{"formula": "YLuCuO2", "sg": "I4mm, No. 107", "xc": "r2SCAN", "formation energy per atom [eV/atom]": -2.49}
{"formula": "CdZn3Pb2O8", "sg": "R-3m, No. 166", "xc": "PET-OMAD-S (machine-learned potential)", "elastic stiffness c44 [GPa]": 39.40, "ν_H": 0.364, "longitudinal acoustic velocity (polycrystalline average) [km s⁻¹]": 4.915, "polycrystalline shear wave velocity [km s⁻¹]": 2.272, "Debye temperature derived from elastic moduli [K]": 325.8}
{"formula": "Ta2Ga5Co", "sg": "C222, No. 21", "xc": "MACE-MPA-0 (machine-learned potential)", "polycrystalline shear wave velocity [km s⁻¹]": 2.400, "Debye temperature derived from elastic moduli [K]": 323.8}
{"formula": "Ba2SrO3", "sg": "Immm, No. 71", "xc": "HSE06", "lattice parameter a [Å]": 3.812, "unit cell dimension b [Å]": 5.411, "c [Å]": 11.53, "mass density [g/cc]": 5.728, "nearest-neighbor distance averaged over all atoms [Å]": 2.654}
{"formula": "In3AlAs2Sb2", "sg": "Cmm2", "case": "+1% uniaxial strain along [010]", "xc": "PBEsol", "remark": "without LO-TO splitting", "highest phonon wavenumber at q = 0 (without LO–TO splitting) [cm⁻¹]": 307}
{"formula": "ZnInAlSe3S", "sg": "P1, No. 1", "xc": "r2SCAN", "conduction-band effective mass [m₀]": 0.20}
{"formula": "MgCdGe2P4", "sg": "I-4, No. 82", "xc": "PET-OMat-S (machine-learned potential)", "elastic stiffness c44 [GPa]": 45.86, "ν_H": 0.271, "longitudinal acoustic velocity (polycrystalline average) [km s⁻¹]": 5.435, "polycrystalline shear wave velocity [km s⁻¹]": 3.049, "Debye temperature derived from elastic moduli [K]": 356.2}
{"formula": "K2NiF4-type Ba2RuO4", "experimental value": "a = 3.99, c = 13.43 Å (K2NiF4 type, powder, synthesised at 65 kbar and 1200 C, x-ray diffraction)", "xc": "PBEsol", "mass density [g/cc]": 7.095, "nearest-neighbor distance averaged over all atoms [Å]": 2.189, "lattice parameter a [Å]": 3.932, "c [Å]": 13.31, "mean Ru-site bond distance (CN = 6) [Å]": 1.997}
{"formula": "GaSnSe3", "sg": "P-31m, No. 162", "xc": "r2SCAN+D3(BJ)", "cell volume per atom [Å³/atom]": 25.9}
{"formula": "Zn2C3", "sg": "C2/m, No. 12", "xc": "r2SCAN+SOC", "conduction-band effective mass [m₀]": 0.86}
{"formula": "CsKLi2O2", "sg": "Cm, No. 8", "xc": "PBEsol", "cell volume per atom [Å³/atom]": 17.7}
{"formula": "RbYSTe", "sg": "R3m, No. 160", "xc": "vdW-DF-cx", "cell volume per atom [Å³/atom]": 31.0}